Simulation summary

Ba$_{2}$Sr$_{4}$N$_{3}$H$_{3}$ in C2/m, #12, (010)-plane biaxial strain: +1.5%, cell clamped out of plane by HSE03 (remark: doubtful) -> hole conductivity effective mass (directional harmonic mean) 1.882 m_0